Calculated properties

compound	theory	remark	base-10 logarithm of the forward reaction rate constant in s⁻¹ at 200 °C	base-10 logarithm of the forward reaction rate constant in s⁻¹ at 300 °C	base-10 logarithm of the forward reaction rate constant in s⁻¹ at 400 °C	log10 of the reverse reaction rate per site in s⁻¹ at unit coverages and 300 °C	reactive sticking coefficient at 300 °C (log10)
AlF3(a) → AlF2(a) + F(a) on the Al-terminated (100) face of NiAl	harmonic transition-state theory on r²SCAN+rVV10//rev-vdW-DF2	the same calculation in rev-vdW-DF2 missed its lab check on barriers	6.8	7.9	8.7	9.0	0.0